Simulation summary

InGa2As3 [Cc, no. 9]; r2SCAN+rVV10 and r2SCAN (remark: signs depend on the cell's orientation); piezoelectric modulus d31 -0.8 pC/N; piezoelectric modulus d32 -0.9 pC/N; piezoelectric modulus d33 1.7 pC/N; piezoelectric modulus d35 -0.1 pC/N
BaAu2GeSeS3 [P1, no. 1]; DFT-r2SCAN (remark: signs depend on the cell's orientation); d13 coefficient for second-harmonic generation 19.2 pm/V; d12 coefficient for second-harmonic generation -14.2 pm/V; d16 coefficient for second-harmonic generation -6.29 pm/V; d32 coefficient for second-harmonic generation 5.83 pm/V; d22 coefficient for second-harmonic generation 5.64 pm/V; d11 coefficient for second-harmonic generation 4.72 pm/V
CaHfSiO5 [C2/c, no. 15], electrons; HSE06+SOC; (PF/τ)_max (300 K, abs(S) ≥ 100 μV/K) 3.8 ×10¹⁰ W/(m K² s)
β1-K2ThF6; DFT-r2SCAN; optical dielectric constant 2.26; ε0 − ε∞ 5.78; index of refraction 1.50; optical anisotropy Δn 0.036; sub-gap reflectivity R 0.040; electronic polarizability volume 10.0 Å³ per formula unit; vs experiment: K2ThF6 (phase not stated): refractive index 1.463 (at 589 nm, least principal value)